With transition-state theory on ωB97M-V//r²SCAN+rVV10, we obtain for bis(ethylcyclopentadienyl)ruthenium adsorbed on a full inhibitor layer of CF3COOH (bound by CF3COOH + OH* → C2O2F3* + H2O; 3.4 per nm²) on amorphous SiO2 surface bearing 4.1 OH groups per nm² (1.45 nm² surface unit cell) (remark: not checked against measurements; crowded by its periodic images; one patch of a glass that a learned potential made; the slab has a lower form; with estimated vibrations) an activation energy of non-dissociative desorption at 250 °C (Arrhenius) of 0.65 eV, a log10 of the molecular desorption rate constant in s⁻¹ at 150 °C of 10.5, a log10 of the molecular desorption rate constant in s⁻¹ at 250 °C of 12.0 and a log10 of the molecular desorption rate constant in s⁻¹ at 350 °C of 13.0.